Calculated properties

Al3ZnTi2 in No. 10 / HSE12s / volume: 15.6 Å³ per atom
ZnCu4Sr2Si3 in No. 115 / r2SCAN / a-axis lattice constant: 4.181 Å / lattice constant c: 9.991 Å
Pb2Sn2S3Te in P-1, (100) surface, 13.8 Å film / PET-OMAD-S (machine-learned potential) (remark: doubtful: the cells may differ in a second way, such as a distortion that only some of them made, so their differences needn't come from the stated change) / E_surf: 0.42 J/m²
(101) Ga3Ni2Co surface in No. 123, 10.7 Å thick film / optPBE-vdW (remark: doubtful: it includes the strain energy of another functional's geometry) / E_surf: 1.56 J/m²
Al4Ga4SeSTe10 in P1 / r2SCAN / energy of mixing ΔE_mix (reference states: Al2Ga2STe5 and Al2Ga2SeTe5, both in space group Cm): -0.316 meV atom⁻¹
SnPd7P2Te2 in No. 139 / LDA / electronic density of states near the Fermi level (within about 0.4 eV): 0.398 states/eV per atom
(100) AuRb3I2 surface in No. 139, 10.2 Å thick film / SOGGA / theoretical Eg (direct): 2.881 eV
(010) CuRuO4 surface in No. 14, 8.7 Å thick film / r2SCAN / E_surf: 0.80 J/m²
AuMgBa in No. 189 / r2SCAN / volume: 29.5 Å³ per atom
SrRu2O6 in P-31m, Cl substituting for O, 1 in 18 / HSE06 (remark: doubtful: it includes the strain energy of another functional's geometry) / ΔE_sub: -3.52 eV
InAg3 in No. 12, neutral Ag vacancy (site 3 of 3), simulation box of 32 atoms / r2SCAN / electronic density of states near the Fermi level (within about 0.4 eV): 0.309 states/eV per atom
V2CdCaO7 in No. 5 / HSE06 / θD from the mean sound velocity: 392.8 K